DFT results

We ran MACE-MPA-0 (machine-learned potential) on Sc3RuC4 (1 0 0) (space group Immm, No. 71) (6.6 Å slab) and found that its specific surface energy is 1.63 J/m².

We ran DFT (PBEsol) on ScVAl2 (1 1 0) (space group Pmmm, No. 47) (4.6 Å slab) and found that its specific surface energy is 1.49 J/m².

We ran DFT-LDA on the (11-20) surface of In3NP2 (space group P3m1) (3.9 Å film) (remark: doubtful: it includes the strain energy of another functional's geometry) and found that its specific surface energy is 0.56 J/m².

In the lab, Pt (Fm-3m) shows a mean surface energy of 2.28 J/m² (polycrystal). We ran DFT (PBE) on fcc Pt (1 1 0) (9.8 Å slab) and found that its specific surface energy is 1.84 J/m².

We ran DFT (PBEsol) on SrZn2Sb2 (10-11) (space group P-3m1, No. 164) (13.8 Å slab) and found that its specific surface energy is 0.61 J/m².

When AuCu3-type LuPd3 (1 1 1) (6.9 Å slab) is calculated with PET-MAD-S 1.6 (machine-learned potential), the specific surface energy is 1.59 J/m².

When marcasite-type RuSb2 (1 0 0) (space group Pnnm, No. 58) (9.0 Å slab) is calculated with revTPSS (remark: doubtful: it includes the strain energy of another functional's geometry), the specific surface energy is 1.90 J/m².

We ran MACE-MPA-0 (machine-learned potential) on the (010) surface of Sr2CuO3 (space group Immm) (4.0 Å film) and found that its specific surface energy is 0.89 J/m².

We ran DFT (PBEsol) on LiCuS (1 0 1) (space group P42/mmc, No. 131) (6.4 Å slab) and found that its specific surface energy is 0.31 J/m².

We ran PET-MAD-S 1.6+D3(BJ) (machine-learned potential) on ordered SrZr0.5Ti0.5O3 (1 0 0) (space group I4/m, No. 87) (5.6 Å slab) and found that its specific surface energy is 1.32 J/m².

When In2AlN3 (1 0 0) (space group Cmc21, No. 36) (10.2 Å slab) is calculated with PW91 (remark: doubtful: it includes the strain energy of another functional's geometry), the specific surface energy is 1.50 J/m².

We ran MACE-MPA-0 (machine-learned potential) on the (101) surface of Zr2Au (space group I4/mmm) (6.3 Å film) and found that its specific surface energy is 1.72 J/m².

We ran SevenNet-l3i5 (machine-learned potential) on Al4GeO8 (0 0 1) (space group C2/m, No. 12) (15.2 Å slab) and found that its specific surface energy is 1.37 J/m².

We ran PBE+D3(BJ) on the (010) surface of Li3Ga2AlO6 (space group C2/m) (13.0 Å film) (remark: doubtful: it includes the strain energy of another functional's geometry) and found that its specific surface energy is 2.27 J/m².

When Cu (Fm-3m) is measured, the mean surface energy is 1.65 J/m² (solid-vapor). We ran r2SCAN+rVV10 on fcc Cu (1 1 0) (6.3 Å slab) and found that its specific surface energy is 2.11 J/m².

We ran DFT (PBE) on RuCoNiGe6 (11-20) (space group P3m1, No. 156) (8.1 Å slab) and found that its specific surface energy is 0.93 J/m².